[r²SCAN] theta-phase CuAl2, (112)[1-10] symmetric tilt GB, Ta on Cu site, solute swapped for a Cu atom 1.9 Å from the plane of the boundary, one per 0.83 nm² of boundary area (remark: not checked against measurements): ΔE_seg from a substitutional site in bulk CuAl2 (negative = attractive) = -0.73 eV